Computed values

HSEsol predicts that Mg on Al's site next to Y on Al's site in alpha-Al2O3 [R-3c] (in its lowest form at each charge) (remark: not checked against measurements) has a lowest principal value of the defect elastic dipole, q = -1, Fermi energy at the valence-band maximum (expansion positive) of 17.5 eV, a median eigenvalue of P$_{ij}$ for q = -1 and E$_F$ = E$_v$ (positive = lattice expansion) of 33.9 eV and a largest principal value of the elastic dipole tensor in charge state -1 with the Fermi level at the VBM (positive for lattice expansion) of 36.9 eV.